Computed values

- MnTi2S4 (C2/m): GGA-PBEsol K_0 54 GPa
- ordered In0.5Ga0.5P0.5Sb0.5 (P3m1), (11-20) surface plane, 4.2 Å thick: GGA-PBEsol ionisation energy 5.27 eV
- Al4CN2O (I-42m), neutral C on the N site (C_N), supercell of 40 atoms: r²SCAN cell spin magnetic moment 1 μ_B, highest spin moment of any atom 0.333 μ_B
- ordered Sn0.4Si0.2Ge0.4 (Cm), substitutional P impurity at the Ge site (P_Ge) (next to 1 Ge, 1 Si and 2 Sn), 6.25% P substitution: HSE density of states within about 0.4 eV of the Fermi energy 0.148 states/eV per atom
- MgZn2CrN4 (Pmn2_1): LC-ωPBE calculated largest energy gap near the Fermi level 7.069 eV, calculated gap between the highest occupied and lowest unoccupied levels 7.069 eV
- YScVAsO8 (I-4m2): LDA+U m_e* 2.36 mₑ
- ordered KTa0.5Nb0.5O3 (Fm-3m): PBE0 mean atomic volume 12.6 Å3/atom
- GdAgCu4 (F-43m), Mn substituting for Cu, 1 in 16: HSE density of states within about 0.4 eV of the Fermi energy 0.362 states/eV per atom, near-E_F spin polarization -7.13 %, cell spin magnetic moment 33.86 μ_B, highest spin moment of any atom 7.152 μ_B
- LaAlTaNbO8 (P2): HSE formation energy -3.06 eV/atom
- ordered K0.2Na0.8I (Immm), (100) surface plane, 4.6 Å thick: HSE12 ionisation energy 6.63 eV
- EuFe2P2 (I4/mmm), neutral P vacancy, 25-atom cell, from the pure elements: GGA-PBEsol defect formation enthalpy ΔH_f 4.92 eV
- CdHgC4N4S4 (P1), neutral N vacancy, 28-atom cell, from the pure elements: GGA-PBEsol (remark: doubtful: it relaxed to a cell whose proportions differ from the given one's by over 8%) defect formation enthalpy ΔH_f 2.75 eV
- La8SbP3Te4 (R-3m), neutral Te vacancy (site 2 of 2), 32-atom cell: MS-PBEl density of states within about 0.4 eV of the Fermi energy 0.512 states/eV per atom
- chalcopyrite AgGaS2, substitutional Hg impurity at the Ag site (Hg_Ag), substituted fraction x = 1/8: r²SCAN a 5.806 Å, lattice parameter c 10.39 Å, average bond length at the dopant site (4 nearest neighbors) 2.696 Å, per-atom volume change ΔV/V_0 1.784 %
- CoVO4 (C2/m), (001) surface plane, 5.9 Å thick: PET-OMat-S (machine-learned potential) E_surf 0.44 J/m2
- chi-WCo3: LAK total magnetic moment per atom 0.51 Bohr magnetons per atom
- ordered Al0.25Ga0.75P0.25As0.5Sb0.25 (P1): GGA-PBEsol (remark: doubtful) m_e* 0.07 mₑ
- ScHfCoZn (P4mm): MS-B86bl density of states within about 0.4 eV of the Fermi energy 0.572 states/eV per atom, near-E_F spin polarization 15.26 %
- Pd3Ag (Cmmm), substitutional Zn impurity at the Pd site (Zn_Pd) (next to 4 Ag and 8 Pd), substituted fraction x = 1/27: r²SCAN+D3(BJ) density of states within about 0.4 eV of the Fermi energy 0.905 states/eV per atom
- Mg2TaN3 (C2/m): GGA-PBEsol mean atomic volume 10.3 Å3/atom
- Zr2MoGe6 (C222), (001) surface, 13.7 Å film: r²SCAN WF 3.55 eV
- Y2Pt2In3 (C2/m), (001) surface, 20.3 Å film: GGA-PBEsol WF 4.03 eV
- NiAu4Ag (P4/mmm): GGA-PBEsol (remark: without LO-TO splitting) highest-frequency Γ mode without LO–TO splitting 220 cm⁻¹
- In4NP2As (P1), Fe substituting for In (site 3 of 4), 1 in 16: r²SCAN ΔE_sub 1.42 eV